Calculated properties

[r2SCAN meta-GGA] iron(III) oxyhydroxide [#1], transition: Curie: ΔE (magnetically ordered → spin-disordered) = 59 meV per spin, retention of local moment size upon spin disordering = 100 %, change in pressure from ordered to disordered local moments = 0.3 GPa